First-principles data

TaSi2 (space group P6222), free-standing 1 nm diameter [0001] nanowire, 36 atoms per repeat, as Ta12Si24
functional: r2SCAN
fractional coordination loss 1 − ⟨Z⟩/Z_bulk of the ideal cut (neighbors within 3.13 Å): 27 %
share of atoms with fewer nearest neighbours than in the bulk (ideal cut): 75 %

PtAl2 (space group #225), freestanding NW (wire axis ∥ [110], D = 0.46 nm), 4 atoms per repeat, as Al3Pt
functional: r2SCAN
fractional coordination loss 1 − ⟨Z⟩/Z_bulk of the ideal cut (neighbors within 3.07 Å): 58 %
share of atoms with fewer nearest neighbours than in the bulk (ideal cut): 100 %